Simulation summary

BaRh2In (space group R-3m), (11-20) surface, 6.9 Å film
functional: HSE06
remark: doubtful: it includes the strain energy of another functional's geometry
specific surface energy: 0.9 J/m^2

V8Mo (space group I4/mmm), (100) surface, 4.5 Å film
functional: r2SCAN
specific surface energy: 2.8 J/m^2

LaBiIn2O6 (space group Pmn2_1)
functional: r2SCAN
ρ_calc: 8.019 g cm⁻³
average nearest-neighbour interatomic distance: 2.190 Å
length of lattice vector a: 8.206 Å
b-axis length: 6.011 Å
lattice constant c: 5.655 Å
mean interatomic distance between lanthanum and its 8 nearest neighbouring atoms: 2.613 Å

ordered YSc1.5Ga0.5N3 (space group C2/m), neutral Sc vacancy defect (v_Sc) (site 1 of 2), 36-atom cell
functional: DD-RSH-CAM
calculated maximum bandgap in the neighbourhood of the Fermi energy: 1.161 eV
calculated E_LUMO − E_HOMO: 0.000 eV
maximum local spin moment: 0.160 μ_B